Formula	Space group	Case	Functional	Remark	Result
ordered Hf0.5Zr0.5O2	Pc	Ta at the Hf position neighboring Sc at the Hf position, polar orthorhombic phase, Hf and Zr in alternate (001) planes, charge +1, spin 1/2, about C1 symmetry, nucleus: Ta with 7 O at 1.92 to 2.24 Å, part of the defect, 4.35 Å from the atom with the most spin	r2SCAN on HSE06 geometries	-	site spin magnetisation (Voronoi-cell integration) 0.000 electrons
sodium interstitial close to the amorphous SiO2/amorphous InGaZnO4 interface	-	1.7 Å into the amorphous SiO2 from interface 2, bonded to 5 O at charge +1	DFT-HSE06	one site in one model; shallow levels aren't counted	stable charge q between the valence and conduction band edges of a-InGaZnO4 1 e
ZrC	Fm-3m	dissolved Zn, rich limits set by the pure elements or spontaneous vacancies, ignoring other compounds	DFT-r2SCAN	this method missed its lab check	activation energy for C-vacancy-mediated diffusion at equilibrium under Zr-rich conditions, referenced to the most stable site 3.15 eV; equilibrium activation energy Q for diffusion via C vacancies in the C-rich limit, measured from its lowest-energy site 4.30 eV
OH-terminated α-cristobalite SiO2(101) with 4.9 single Si-OH groups per nm²	-	band of the O-H stretch of weakly hydrogen-bonded OH bonded to Si (mixed with the O-H stretch of weakly hydrogen-bonded OH bonded to Hf and Si; one mode per cell) at the reacting site after the step O-HfBr3* + H → O-HfBr2* + HBr (earlier: HfBr4 binds at O-H and loses Br as HBr), simulation cell of 1.6 nm²	r2SCAN+rVV10	such values missed their lab check in r2SCAN+rVV10; the product may have lower forms; rough for a hydrogen-bonded group	anharmonic vibrational frequency in the Morse approximation 3356 cm^-1
shorted parallel-plate capacitor made of (0001)-oriented WZ Al0.86B0.14N and (111)-oriented, silicon-terminated CoSi2 electrodes	-	8 cation planes, ordered alloy, rarer cation in zigzag chains, CoSi2 (fluorite structure) strained to fit, abrupt single-domain slab	r2SCAN+rVV10	the same calculation in HSE06 missed its lab check; the electrode is strained by up to 7.1%; an electrode reconstructed	EC − EF at the interface that the polarisation points away from 2.75 eV; n-type Schottky barrier with polarisation pointing towards the interface 3.03 eV; hole injection barrier at the electrode from which the polarization points away 2.42 eV; hole injection barrier at the electrode to which the polarization points 2.14 eV
anatase TiO2(101) fluorinated to 5.2 terminal and 5.2 bridging F per nm², following replacement of 3.4 O per nm² with 2 F apiece	-	cell area 1.16 nm²	r2SCAN+rVV10	a rebuilt layer, which a real surface needn't reach	mean net atomic charge (Bader) before modification, surface Ti that gains 1 added F neighbors 2.40 e; mean Bader charge of surface Ti bonded to 1 added F, after modification 2.38 e; initial average length of the back bonds to fluorine and oxygen left intact by the modification, for surface titanium that binds 1 of the introduced fluorine atoms 1.957 Å; mean bond distance ⟨r⟩ after surface treatment for the surviving backbonds to F and O of a surface Ti atom with 1 newly attached F 1.914 Å
silylation channel of the gas-phase Pt(CH3)2(CO)2 + Si2H6 reaction leading to Pt(SiH3)(CH3)(CO)2 + SiH3CH3	-	-	PBE0-D3(BJ)//ωB97X-D3(BJ)	not checked against measurements	molar reaction enthalpy ΔrH at T = 298 K -80.1 kJ/mol
amorphous mixed oxide of indium, gallium and zinc in the atomic proportions 3:2:1	-	O atom (bonded to 3 In and 1 Zn; 2.98 Å from the defect) at an O vacancy (charge +2; the missing O was bonded to 2 In, 1 Ga and 1 Zn; nearest metals In at 2.4 Å, In at 2.5 Å, Ga at 2.6 Å, Zn at 2.9 Å and Zn at 3.0 Å)	DFT-r2SCAN	not checked against measurements; a learned potential made the glass; without the cell's charged background, about 0.2 eV higher per unit of positive charge; with the core hole its sign may differ	O 1s BE shift (initial state only) vs. mean O BE of the defect-free film -0.28 eV; O 1s binding energy shift in the initial-state approximation, relative to the same atom without the defect 0.17 eV
S-adsorbed TiN(100) (θ = 16.8 S/nm², initially adsorbate-free surface)	-	removal of one surface atom as Ti(g), cell area 0.71 nm²	RPBE//r2SCAN+rVV10	not checked against measurements; a rebuilt layer, which a real surface needn't reach; an upper bound; the slab may be too thin	energy cost of removal at the easiest site found, with any ligands abstracted from the surface 9.84 eV
silicon-I	-	substitutional S impurity neighboring a substitutional Au impurity, total magnetic moment 2 μB for q = +1 and 1 μB for q = 0	DFT-HSE06	the spin is unsure; such energies were too low in their lab check	photon energy of vertical emission on electron capture at charge +1, if radiative 0.47 eV; vertical defect-to-conduction-band transition energy, initial charge 0 0.79 eV; vertical optical emission energy, defect to valence band, charge 0 before capture 0.35 eV; vertical photoionisation energy for hole release from charge state +1 0.67 eV
α-alumina	-	Zr at the Al position neighboring Cl at the O position, charge +1, spin 1/2, about C1 symmetry, nucleus: Zr with 5 O at 2.01 to 2.27 Å and 1 Cl at 2.39 Å, part of the defect and with the most spin	DD-PBE0 on HSE06 geometries	hardly checked against measurements for such a metal; the orbital term is left out, and may be large; the isotropic part lacks core polarization	anisotropic component (A∥ − A_iso)/2 of the ⁹¹Zr hyperfine tensor 24.4 MHz
calcium- and hafnium-codoped wurtzite AlN, with 8.33% and 8.33% of cation sites occupied, respectively	-	(0001) film, -2% biaxial strain, one Al40Ca4Hf4N48 SQS, lowest-barrier unconstrained switching path found, 48 f.u.	r2SCAN+rVV10	-	average volume per cation in the transition-state structure 22.16 Å3; c/a ratio at the transition state 1.655; theoretical E_gap (at the transition state) 3.21 eV